First-principles data

calcium chromium sulfide (CaCr6S8) [R-3]
functional: r2SCAN
E_form: -1.1 eV/atom